rev-vdW-DF2 run on atomic O adsorbed on Mo(321) precovered with 3.6 N(CH3)2 per nm², 1.11 nm² cell finished: shortest bond from adsorbate O to surface Mo = 2.02 Å